Task: estimate the DFT (PBEsol) result for the (001) face of CaNbO3 (space group Pnma) (8.2 Å thick film).
Answer: electronic DOS in a window of about ±0.2 eV centered on the Fermi energy 0.345 states/eV per atom

Q: What does DFT-LDA give for a film with its surfaces parallel to the (10-10) planes of PTe2Y3 (≈11-Å-thick layer with the outermost Te substituted by Se, indices in the ordered crystal's lattice basis)?
A: The electronic DOS in a window of about ±0.2 eV centered on the Fermi energy is 0.605 states/eV per atom.

Task: estimate the SOGGA result for the (010) face of Al6Cu2RuW (space group Amm2) (6.4 Å thick film) (remark: doubtful).
Answer: electronic DOS in a window of about ±0.2 eV centered on the Fermi energy 0.447 states/eV per atom

Q: What does vdW-DF3-opt1 give for the (110) surface of VNiGa (space group I4mm) (3.8 Å film)?
A: The electronic DOS in a window of about ±0.2 eV centered on the Fermi energy is 1.177 states/eV per atom.

Task: estimate the DFT (PBEsol) result for the (110) face of CoRh2Se6 (space group C2/m) (7.2 Å thick film).
Answer: electronic DOS in a window of about ±0.2 eV centered on the Fermi energy 0.749 states/eV per atom

Q: What does hybrid DFT (HSE06) give for the (001) face of Ga6Ni5 (space group Immm) (5.9 Å thick film)?
A: The electronic DOS in a window of about ±0.2 eV centered on the Fermi energy is 0.369 states/eV per atom.

Q: What does rMS-RPBEl give for a film with its surfaces parallel to the (101) planes of Au2Ca2La (≈8-Å-thick layer with the outermost Ca substituted by Ba, indices in the ordered crystal's lattice basis)?
A: The electronic DOS in a window of about ±0.2 eV centered on the Fermi energy is 0.873 states/eV per atom.

Q: What does DFT (r2SCAN) give for Mo2Ta3W (space group Cmmm)?
A: The electronic DOS in a window of about ±0.2 eV centered on the Fermi energy is 0.719 states/eV per atom.

Q: What does DFT (PBEsol) give for the (110) surface of SrLa4Se5 (space group I4/mmm) (12.1 Å film)?
A: The electronic DOS in a window of about ±0.2 eV centered on the Fermi energy is 0.603 states/eV per atom.

Task: estimate the DFT (r2SCAN) result for the (100) face of GeLaRu2Si (space group I4mm) (4.2 Å thick film).
Answer: electronic DOS in a window of about ±0.2 eV centered on the Fermi energy 0.779 states/eV per atom

Task: estimate the hybrid DFT (HSE06) result for a film with its surfaces parallel to the (100) planes of AgPt2Zn2 (~7 Å thick, indexed on the ordered crystal's axes).
Answer: electronic DOS in a window of about ±0.2 eV centered on the Fermi energy 0.240 states/eV per atom

Q: What does r2SCAN+rVV10 give for the (10-10) face of Cu2NiZn3 (space group P-3m1) (7.1 Å thick film)?
A: The electronic DOS in a window of about ±0.2 eV centered on the Fermi energy is 0.403 states/eV per atom.

Task: estimate the vdW-DF3-opt2 result for CoV5 (space group Cmmm).
Answer: electronic DOS in a window of about ±0.2 eV centered on the Fermi energy 0.967 states/eV per atom

Q: What does DFT (PBEsol) give for Fe4Pd4Rh (space group I4/mmm)?
A: The electronic DOS in a window of about ±0.2 eV centered on the Fermi energy is 1.130 states/eV per atom, the spin polarisation in the vicinity of the Fermi level is -57.68 % and the maximum local spin moment is 2.941 μB.

Q: What does DFT (r2SCAN) give for the (100) face of LaMgSn (space group P4/nmm) (18.4 Å thick film)?
A: The electronic DOS in a window of about ±0.2 eV centered on the Fermi energy is 0.788 states/eV per atom.

Q: What does DFT (r2SCAN) give for a film with its surfaces parallel to the (110) planes of CaLa (thickness ≈ 10 Å, indexed as {100} in the underlying cubic cell)?
A: The electronic DOS in a window of about ±0.2 eV centered on the Fermi energy is 1.404 states/eV per atom.